First-principles data

Nickel substituting for platinum in iridium platinum germanide IrPtGe (#216) (on 1 of 8 sublattice sites) was studied in HSE, where its electronic density of states near the Fermi level (within about 0.4 eV) equals 0.282 states/eV per atom.